the gas-phase dissociative ionization e⁻ + SnH3(OSiMe3) → SnH2(OSiMe3)⁺ (rearranged) + H + 2 e⁻ was studied in B2GP-PLYP-D3(BJ)//ωB97X-D3(BJ) (remark: not checked against measurements), where its thermochemical threshold at 0 K equals 9.41 eV. the gas-phase dissociative electron attachment e⁻ + CH2FI → CHFI + H⁻ was studied in PBE0-D3(BJ)//ωB97X-D3(BJ) (remark: not checked against measurements), where its thermochemical threshold at 0 K equals 3.45 eV. Within r2SCAN-D4//ωB97X-D3(BJ), the gas-phase dissociative electron attachment e⁻ + GaCl(OEt) → GaCl + OEt⁻ (remark: not checked against measurements) is found to have a thermochemical threshold at 0 K of 0.00 eV. Within r2SCAN-D4//ωB97X-D3(BJ), the dipolar dissociation (DD) channel e⁻ + HCOF → H⁻ + [FCO]⁺ + e⁻ (gas phase) (remark: not checked against measurements) is found to have a thermochemical threshold at 0 K of 12.95 eV. the gas-phase dissociative electron attachment e⁻ + CFCl2Br → CCl2Br + F⁻ was studied in PBE0-D3(BJ)//ωB97X-D3(BJ) (remark: not checked against measurements), where its thermochemical threshold at 0 K equals 1.08 eV. Within CCSD(T)//ωB97X-D3(BJ), the gas-phase dissociative ionization e⁻ + TiMe3 → TiMe2⁺ + CH3 + 2 e⁻ (remark: not checked against measurements) is found to have a thermochemical threshold at 0 K of 9.59 eV. dissociative electron attachment to gas-phase CH3I yielding I⁻ and CH3 was studied in PBE0-D3(BJ)//ωB97X-D3(BJ) (remark: not checked against measurements), where its thermochemical threshold at 0 K equals -0.60 eV. dissociative electron capture by gaseous HfCl(NH2)2 to give Hf(NH2)2⁻ and atomic chlorine was studied in B2GP-PLYP-D3(BJ)//ωB97X-D3(BJ) (remark: not checked against measurements), where its thermochemical threshold at 0 K equals 5.13 eV. Within ωB97M-V//ωB97X-D3(BJ), dissociative electron attachment to gas-phase Co(O)H2 yielding O⁻ and CoH2 (remark: not checked against measurements; unsure, as CCSD(T) disagrees; the double hybrid and the other functionals disagree; a species has a lower, rearranged form; the neutral has a lower form) is found to have a thermochemical threshold at 0 K of 1.21 eV. Within r2SCAN-D4//ωB97X-D3(BJ), the gas-phase dissociative ionization e⁻ + AlH(nPr) → AlH⁺ + nPr + 2 e⁻ (remark: not checked against measurements) is found to have a thermochemical threshold at 0 K of 9.88 eV. the gas-phase EI fragmentation CF3OCH3 + e⁻ → [OCH3]⁺ (rearrangement ion) + CF3 + 2e⁻ (parent molecule: methyl trifluoromethyl ether) was studied in ωB97M-V//ωB97X-D3(BJ), where its thermochemical threshold at 0 K equals 11.64 eV. the gas-phase ion-pair formation e⁻ + SiMe2(NC4H8) → SiMe2⁻ + NC4H8⁺ (rearranged) + e⁻ (ligand: pyrrolidino) was studied in CCSD(T)//ωB97X-D3(BJ) (remark: not checked against measurements), where its thermochemical threshold at 0 K equals 7.67 eV. the gas-phase dissociative ionization e⁻ + Ru(allyl)2(CO)2 → Ru(allyl)2(CO)⁺ + CO + 2 e⁻ was studied in B2GP-PLYP-D3(BJ)//ωB97X-D3(BJ) (remark: not checked against measurements), where its thermochemical threshold at 0 K equals 8.74 eV. dissociative electron ionisation of an isolated WF4(NH2) molecule into WF4⁺, neutral NH2 and 2 outgoing electrons was studied in PBE0-D3(BJ)//ωB97X-D3(BJ) (remark: not checked against measurements), where its thermochemical threshold at 0 K equals 12.52 eV. the gas-phase dissociative ionization e⁻ + ZnEt2(SMe2) → ZnEt2 + Me2S⁺ + 2 e⁻ was studied in PBE0-D3(BJ)//ωB97X-D3(BJ) (remark: not checked against measurements), where its thermochemical threshold at 0 K equals 8.75 eV. Within CCSD(T)//ωB97X-D3(BJ), the gas-phase ion-pair formation e⁻ + AlH2(OtBu) → AlH(OtBu)⁺ (rearranged) + H⁻ + e⁻ (remark: not checked against measurements) is found to have a thermochemical threshold at 0 K of 9.49 eV. Within ωB97M-V//ωB97X-D3(BJ), the gas-phase dissociative ionization e⁻ + PhCOOH → Ph + HOCO⁺ + 2 e⁻ (parent molecule: benzoic acid) is found to have a thermochemical threshold at 0 K of 12.63 eV. Within r2SCAN-D4//ωB97X-D3(BJ), the gas-phase dissociative ionization e⁻ + Si(NMe2)4 → Si(NMe2)3⁺ + NMe2 + 2 e⁻ (remark: not checked against measurements) is found to have a thermochemical threshold at 0 K of 8.82 eV. Within ωB97M-V//ωB97X-D3(BJ), the gas-phase dissociative ionization e⁻ + Cp → C5H4⁺ (SMILES [C]1C=CC=C1) + H + 2 e⁻ (parent molecule: cyclopentadienyl radical) (remark: not checked against measurements) is found to have a thermochemical threshold at 0 K of 13.41 eV. the gas-phase dissociative ionization e⁻ + ZnEt(NiPr2) → ZnEt⁺ + NiPr2 + 2 e⁻ was studied in ωB97M-V//ωB97X-D3(BJ) (remark: not checked against measurements), where its thermochemical threshold at 0 K equals 10.04 eV. Within ωB97M-V//ωB97X-D3(BJ), the appearance of N⁺ from gas-phase NH under electron impact (co-products: H + 2 e⁻) (remark: not checked against measurements) is found to have a thermochemical threshold at 0 K of 17.98 eV. the gas-phase reaction e + PtCl2(CO) → PtCl(CO) + Cl⁺ + 2e was studied in r2SCAN-D4//ωB97X-D3(BJ) (remark: not checked against measurements), where its thermochemical threshold at 0 K equals 15.83 eV. dissociative electron attachment to gas-phase SiH3(SH) yielding H⁻ and SiH2(SH) was studied in B2GP-PLYP-D3(BJ)//ωB97X-D3(BJ) (remark: not checked against measurements), where its thermochemical threshold at 0 K equals 3.22 eV. Within r2SCAN-D4//ωB97X-D3(BJ), the gas-phase dissociative electron attachment e⁻ + Hthd → thd⁻ + H (parent molecule: 2,2,6,6-tetramethyl-3,5-heptanedione (enol), thd: the neutral radical of the 2,2,6,6-tetramethyl-3,5-heptanedionato ligand) (remark: not checked against measurements) is found to have a thermochemical threshold at 0 K of 1.26 eV. the gas-phase dissociative ionization e⁻ + GaCl2(NMe3) → GaCl2⁺ + NMe3 + 2 e⁻ was studied in B2GP-PLYP-D3(BJ)//ωB97X-D3(BJ) (remark: not checked against measurements), where its thermochemical threshold at 0 K equals 9.40 eV. Within B2GP-PLYP-D3(BJ)//ωB97X-D3(BJ), the gas-phase dissociative electron attachment e⁻ + TeMe(NCO) → TeMe + NCO⁻ (remark: not checked against measurements) is found to have a thermochemical threshold at 0 K of -0.94 eV. the dipolar dissociation (DD) channel e⁻ + GaO2 → O⁻ + [GaO]⁺ + e⁻ (gas phase) was studied in B2GP-PLYP-D3(BJ)//ωB97X-D3(BJ) (remark: not checked against measurements), where its thermochemical threshold at 0 K equals 11.64 eV. Within B2GP-PLYP-D3(BJ)//ωB97X-D3(BJ), the gas-phase dissociative ionization e⁻ + Hf(vinyl)Cl3 → HfCl3⁺ + C2H3 + 2 e⁻ (remark: not checked against measurements) is found to have a thermochemical threshold at 0 K of 11.55 eV. Within ωB97M-V//ωB97X-D3(BJ), the gas-phase reaction e + GaH2(OH2) → GaH(OH2) + H⁺ + 2e (remark: not checked against measurements) is found to have a thermochemical threshold at 0 K of 15.19 eV. Within B2GP-PLYP-D3(BJ)//ωB97X-D3(BJ), dissociative electron capture by CH3OO in the gas phase giving O2 + CH3⁻ (parent molecule: methylperoxyl radical) (remark: not checked against measurements) is found to have a thermochemical threshold at 0 K of 1.19 eV. Within ωB97M-V//ωB97X-D3(BJ), the gas-phase dissociative electron attachment e⁻ + Te(vinyl)Cl → TeCl + C2H3⁻ (remark: not checked against measurements) is found to have a thermochemical threshold at 0 K of 1.87 eV. Within CCSD(T)//ωB97X-D3(BJ), dissociative electron capture by gaseous H2CS to give CH2⁻ and atomic sulfur (remark: not checked against measurements) is found to have a thermochemical threshold at 0 K of 4.91 eV.